Simulation summary

With GGA-PBEsol, we obtain for the band of the antisymmetric Si-C stretch of CH3 bonded to Si (mixed with the rock of CH3 bonded to Si; motion of the slab's own bonds; one mode per cell) on amorphous SiO2 with 4.1 Si-CH3 per nm² (1.5 nm² cell) (remark: not checked against measurements; one small patch, and a learned potential made the glass) an infrared band strength per cell for out-of-plane polarisation of 0.1 km/mol. With r2SCAN+rVV10, we obtain for the band of the Ga-O stretch of OH bonded to Ga (one mode per cell) at the reacting site before the step O-SiH2(NEt2)* + H2O → O-SiH2(OH)* + HNEt2 (earlier: SiH2(NEt2)2 binds at O-H and loses NEt2 as HNEt2) on amorphous InGaZnO4 surface with 6.9 OH groups per nm² (cell area 1.2 nm²) (remark: not checked against measurements; one small patch, and a learned potential made the glass) an infrared band strength per cell for out-of-plane polarisation of 20 km/mol.